DFT results

## splitting of surface-bound Zn(C2H5) into one zinc adatom and adsorbed C2H5 on the (110) face of molybdenum
r2SCAN+rVV10//rev-vdW-DF2 results
remark: this method puts whole depositions too far uphill
reaction energy (each species adsorbed separately): -0.82 eV

## reaction HCOOH* → HCO* + OH* on Ru(0001) precovered with 1.9 (EtCp) per nm², surface cell area 1.59 nm²
optB88-vdW//rev-vdW-DF2 results
remark: not checked against measurements; an adsorbed state may be short-lived
reaction energy (each species adsorbed separately): -0.37 eV

## clean (111) surface of copper, reaction HfCp(NMe2)3 → C11H22HfN3* + H* (by C-H scission; HfCp(NMe2)3 = (cyclopentadienyl)tris(dimethylamido)hafnium) at a full inhibitor layer of pivalic acid (bound by tBuCOOH → C5H9O2* + ½ H2; 3.4 per nm²), 1.48 nm² supercell
optB88-vdW//r2SCAN+rVV10 results
remark: not checked against measurements; a product has no bond to the surface, and might desorb; the inhibitors move aside, over an unknown barrier
reaction energy (from the separated reactants to the adsorbed products): 0.23 eV

## methyl-terminated amorphous SiO2 with residual OH (2.8 Si-CH3 and 1.4 OH per nm²), a model of SiOCH, reaction O-H* + Ru(PhEt)(Et-chd) → O-Ru(PhEt)(Et-chd·H)* (Ru(PhEt)(Et-chd) = (1-ethyl-1,4-cyclohexadiene)(ethylbenzene)ruthenium) at a full inhibitor layer of (dimethylamino)trimethylsilane (bound by SiMe3(NMe2) + H* → SiC3H9* + C2H7N; 0.7 per nm²), 1.45 nm² supercell
r2SCAN+rVV10 results
remark: not checked against measurements; one patch of a glass that a learned potential made; the slab may have a lower form
reaction energy (from the separated reactants to the adsorbed products): -0.14 eV

## the reaction Me-amd* + H2O* → HMe-amd* + OH* on Rh(111), HMe-amd: N,N'-dimethylacetamidine, Me-amd: N,N'-dimethylacetamidinate
rev-vdW-DF2 results
remark: not checked against measurements
reaction energy (each species adsorbed separately): 0.01 eV